{"compound": "gaseous GeH2(NH3)", "system": "name: amminedihydridogermanium", "method": "ωB97M-V//ωB97X-D3(BJ)", "germanium 4p content of the orbital containing the added electron in the fragmented negative ion [%]": 98, "root-mean-square radius of the orbital occupied by the excess electron in the dissociated anion [Å]": 2.0}